First-principles data

LiGdCl4 (space group I41/a)
functional: r2SCAN meta-GGA
splitting between the lowest CB and the next like-spin CB: 0.00 eV
energy separation to the opposite-spin conduction band minimum: 1.27 eV
hole effective mass mp*: 3.1 m₀
DOS effective mass m*_DOS (holes): 6.0 m₀
valence-band effective DOS at 300 K: 3.7e+20 per cm³
VB1–VB2 splitting in the spin channel of the VBM: 0.00 eV